First-principles data

When a Zn atom (bonded to 5 O at 1.92 to 2.24 Å) in amorphous InGaZnO4 (cooled at 270 K/ps) (defect-free, quenched sample 3) is calculated with HSE06 on r2SCAN geometries (remark: such values missed their lab check; a learned potential made the glass), the electric quadrupole interaction constant C_Q(⁶⁷Zn) is -26.9 MHz.